Computed values

[GFN1-xTB (tight binding)] Sn3SiGe4 (P-43m), +1.6% biaxial strain in the (001) plane: volume = 27 Å³ per atom
[DFT (PBE)] L21 VCo2Si: density = 7.171 g/cm³, mean distance to the nearest neighbour = 2.456 Å, lattice constant a = 5.671 Å, mean distance from the V site to its 8 nearest neighbours = 2.456 Å [measured: a = 5.657 Å (Heusler)]
[DFT (PBE)] Ba2CuSe3 (P-6): net moment = 0.1 μB per atom
[DFT (PBE)] InBPAs (P3m1): volume = 20 Å³ per atom